Simulation summary

With HSE06-D3(BJ) on r2SCAN+rVV10 geometries, we obtain for one N2 molecule on free-standing graphene with a divacancy (at the transition state for passing through) (remark: bonds of the sheet break open; the gas bonds to the opening on its way, and may stay there; the molecule splits and forms again on the way; the molecule can also react with the sheet) a size of the largest atomic moment that opposes the main one (in its PAW sphere) of 0.45 μB and a size of the largest atomic moment (in its PAW sphere) of 0.46 μB.